Computed values

amorphous oxide with a metal composition of In:Ga:Zn = 1:1:2, O atom (bonded to 1 In, 1 Ga and 2 Zn at 1.92 to 2.19 Å), quenched structure 1, no defects; r²SCAN with semicore states (remark: such values missed their lab check; a learned potential made the glass); ¹⁷O QCC (C_Q): 2.39 MHz